Computed values

Within r2SCAN+rVV10 with HSE06 band edges, Pm-3n Nb3Ge(100) on Pnma Sr2Sn(100) (remark: this method failed a lab check: a barrier's change between two metals on one substrate) is found to have an electron Schottky barrier of -0.109 eV and a hole Schottky barrier of 0.636 eV.
tetragonal FePt(001) on top of orthorhombic Bi<sub>2</sub>SiO<sub>5</sub>(100) was studied in r2SCAN+rVV10, where its shortest distance across the interface equals 1.86 Å and its interface dipole equals -1.19 eV.